the reaction CoCp(CO)2* → Co(CO)2* + (Cp)* on Co/Si-terminated CoSi(100) precovered with 6.4 Cl per nm² (periodic surface cell of 1.56 square nanometres) was studied in optB88-vdW//rev-vdW-DF2 (remark: the same calculation in rev-vdW-DF2 missed its lab check on clean surfaces' barriers; the surface itself rearranges; the layer rearranges into a higher form than its reference, and a lower one may exist; any barrier to entering the layer is left out; DFT didn't follow the whole path), where its E$_a$,app (from the gas-phase reactant) equals 0.05 eV.